Calculated properties

Compound & Space group & Theory & Result \\
\hline
Sr5TeSe4 & I4/m & r²SCAN+rVV10 & minimum strontium–selenium bond distance d$_{min}$ 3.08 Å; minimum strontium–tellurium bond distance d$_{min}$ 3.17 Å \\
cubic Nd$_3$O$_{12}$Sb$_5$ & I$\bar{4}$3m & r2SCAN meta-GGA & minimum antimony–oxygen bond distance d$_{min}$ 1.96 Å; minimum neodymium–oxygen bond distance d$_{min}$ 2.33 Å \\
orthorhombic In$_2$O$_5$Ti & Cmcm & r2SCAN meta-GGA & minimum titanium–oxygen bond distance d$_{min}$ 1.84 Å; minimum indium–oxygen bond distance d$_{min}$ 2.07 Å \\
CoSnS & Pmn21 & r2SCAN meta-GGA & minimum cobalt–sulfur bond distance d$_{min}$ 2.20 Å; minimum cobalt–tin bond distance d$_{min}$ 2.52 Å \\
hexagonal BaH$_9$Re & P6$_3$/mmc & r2SCAN meta-GGA & minimum rhenium–hydrogen bond distance d$_{min}$ 1.66 Å; minimum barium–hydrogen bond distance d$_{min}$ 2.77 Å \\
orthorhombic Cu$_2$GeHgS$_2$Se$_2$ & Fmm2 & r2SCAN meta-GGA & minimum germanium–sulfur bond distance d$_{min}$ 2.27 Å; minimum copper–sulfur bond distance d$_{min}$ 2.29 Å; minimum germanium–selenium bond distance d$_{min}$ 2.39 Å; minimum mercury–sulfur bond distance d$_{min}$ 2.62 Å \\
tetragonal Cs$_2$F$_5$Mn & P4/mmm & r²SCAN+U & minimum manganese–fluorine bond distance d$_{min}$ 1.87 Å; minimum cesium–fluorine bond distance d$_{min}$ 3.13 Å \\
monoclinic ordered GeSe$_{0.25}$S$_{0.75}$ & Pm & r²SCAN+rVV10 & minimum germanium–sulfur bond distance d$_{min}$ 2.36 Å; minimum germanium–selenium bond distance d$_{min}$ 2.52 Å \\
YNiC2 & Amm2 & r2SCAN meta-GGA & C–C nearest-neighbor distance 1.37 Å; minimum nickel–carbon bond distance d$_{min}$ 1.93 Å; minimum yttrium–carbon bond distance d$_{min}$ 2.64 Å \\
orthorhombic O$_3$Te & Pnma & r2SCAN meta-GGA & minimum tellurium–oxygen bond distance d$_{min}$ 1.91 Å \\
monoclinic BeP$_2$ & P2$_1$/c & r2SCAN meta-GGA & minimum beryllium–phosphorus bond distance d$_{min}$ 2.13 Å \\
SrNp2F12 & I4/mcm & r2SCAN meta-GGA & minimum neptunium–fluorine bond distance d$_{min}$ 2.08 Å; minimum strontium–fluorine bond distance d$_{min}$ 2.49 Å \\
monoclinic O$_5$STi & C2/c & r2SCAN meta-GGA & minimum sulfur–oxygen bond distance d$_{min}$ 1.45 Å; minimum titanium–oxygen bond distance d$_{min}$ 1.77 Å \\
rhombohedral LuO$_2$Rb & R$\bar{3}$m & r2SCAN meta-GGA & minimum lutetium–oxygen bond distance d$_{min}$ 2.26 Å; minimum rubidium–oxygen bond distance d$_{min}$ 2.89 Å \\
alpha-GaLiO$_2$ & R$\bar{3}$m & r2SCAN meta-GGA & minimum gallium–oxygen bond distance d$_{min}$ 2.00 Å; minimum lithium–oxygen bond distance d$_{min}$ 2.14 Å \\
orthorhombic K$_2$O$_2$Pd & Immm & r2SCAN meta-GGA & minimum palladium–oxygen bond distance d$_{min}$ 2.06 Å; minimum potassium–oxygen bond distance d$_{min}$ 2.74 Å \\